AM05 gives the point defect Mn_Cu in Mg6LaCu2 (P4/mmm, No. 123) (25% Mn-doped) a total magnetization of the cell of 3.405 Bohr magnetons and a max. atomic spin moment ms of 3.774 Bohr magnetons. DFT-r2SCAN gives the point defect Br_i^{×} in Cs2NaAsBr6 (Fm-3m, No. 225) (simulation box of 30 atoms) a total magnetization of the cell of 1 Bohr magnetons and a max. atomic spin moment ms of 0.455 Bohr magnetons. SCAN predicts that the point defect V_Pd^{×} (4-fold site) in PdAgO2 (C2/m, No. 12) (simulation box of 24 atoms) (remark: doubtful: the moment doesn't fit the electron count, so bands are partly filled on this k-mesh) has a total magnetization of the cell of 1.514 Bohr magnetons and a max. atomic spin moment ms of 0.223 Bohr magnetons. DFT (LDA) gives Mg substituting for Tl in TlSnBr3 (R3c) (1 in 6) (remark: doubtful) a total magnetization of the cell of 0.001 Bohr magnetons and a max. atomic spin moment ms of 0.000 Bohr magnetons. DFT-r2SCAN predicts that the point defect N_O (site 3 of 3) in LaLuSc2O6 (Imm2, No. 44) (substituted fraction x = 1/18) has a total magnetization of the cell of 1 Bohr magnetons and a max. atomic spin moment ms of 0.716 Bohr magnetons. DFT (LDA) gives the point defect Pt_Ga in wolframite-type GaTaO4 (substituted fraction x = 1/4) (remark: doubtful: the moment doesn't fit the electron count, so bands are partly filled on this k-mesh) a total magnetization of the cell of 0.627 Bohr magnetons and a max. atomic spin moment ms of 0.325 Bohr magnetons. DFT-PBEsol predicts that the point defect P_O (3-fold site) in ZnMn2SnO6 (R3, No. 146) (substituted fraction x = 1/24) has a total magnetization of the cell of 31 Bohr magnetons and a max. atomic spin moment ms of 3.794 Bohr magnetons. DFT-r2SCAN predicts that the point defect P_O (next to 1 Ga and 2 Sc) in ScGaO3 (C2/c, No. 15) (substituted fraction x = 1/24) has a total magnetization of the cell of 1 Bohr magnetons and a max. atomic spin moment ms of 0.396 Bohr magnetons.